Calculated properties

Calculations on TiWMo2Al12 (P-1) with PBEsol (remark: doubtful: it includes the strain energy of another functional's geometry) yield a ΔH_mix relative to TiMoAl6 (C2/m) and WMoAl6 (C2/m) of -15.76 meV per atom.